First-principles data

BaSrAu6Ga4 [P6/mmm]; WC (remark: doubtful: it includes the strain energy of another functional's geometry); E_mix (ref. SrAu3Ga2 and BaAu3Ga2, both P6/mmm) -0.151 meV per atom